Computed values

Formula  System  Theory  Remark  Result
neutral aqueous hydrolysis of Ge(OH)F2–OGe(OH)3 (a cluster mimicking GeO2) at the Ge–O bond  neat H₂O, associative path, 3 added explicit H₂O  r2SCAN-D4/SMD//B3LYP-D4  this method missed its lab check  Gibbs energy barrier at 25 °C (largest rise from the reactants or any minimum reached first, even off the path) 26.5 kJ/mol; log10 of the Eyring rate per bond in s⁻¹ (25 °C, in pure water) 8.2
the aqueous cleavage of the Si-N bond of Si(NH2)(OH)2-N(SiH3)2 (a cluster model of silicon nitride) by HF2⁻  3 further explicit waters, etchant at 1 mol/L, an alternative to the lowest path found, associative path  r2SCAN-D4/SMD//B3LYP-D4  this method missed its lab check; ωB97M-V's Si-N barriers are far below those from measured etch rates  Gibbs energy barrier at 25 °C (largest rise from the reactants or any minimum reached first) 64.9 kJ/mol